Be on Si's site next to P on Si's site in 4H-SiC (space group P63mc) (4H polytype, charge 0, spin 1/2, on the hexagonal site of Si and the quasi-cubic site of Si, about C1 symmetry, nucleus: C with 4 Si at 1.89 to 1.90 Å, 2.96 Å from the atom with the most spin) was studied in HSE, where its ¹³C hyperfine A-tensor eigenvalue closest to zero equals 5.29 MHz, its principal ¹³C hyperfine coupling constant of intermediate magnitude equals 5.50 MHz, its largest-magnitude principal value of the ¹³C hyperfine tensor equals 26.0 MHz and its core-polarization correction to the ¹³C Fermi-contact hyperfine coupling equals -7.54 MHz.